Within r²SCAN, MoPO5 (C2/c) (at 8 GPa) is found to have a (V − V0)/V0 of -10.35 %. trigonal Ge2HgS2Te (No. 164) (at 4.5 GPa) was studied in r²SCAN, where its (V − V0)/V0 equals -5.911 %. Within GGA-PBEsol, hexagonal V3Nb3Ge2Si (No. 189) (at 20 GPa) is found to have a (V − V0)/V0 of -8.470 %. Within r²SCAN, tetragonal TaMo3Ru10Co2 (No. 139) (at 10 GPa) is found to have a (V − V0)/V0 of -2.998 %. Within HSE06+D3, trigonal In3Se2S (No. 156) (at 1.5 GPa) is found to have a (V − V0)/V0 of -5.800 %. Within r²SCAN, Fe3GeO4 (I-42m) (at 1.5 GPa) (remark: not the ground state) is found to have a (V − V0)/V0 of -1.050 %. Within r²SCAN+D3(BJ), monoclinic NbPtS2Se2 (No. 6) (at 3 GPa) is found to have a (V − V0)/V0 of -6.694 %. Within r²SCAN, rhombohedral Pt2Ge3Se5 (No. 166) (at 12 GPa) is found to have a (V − V0)/V0 of -10.47 %.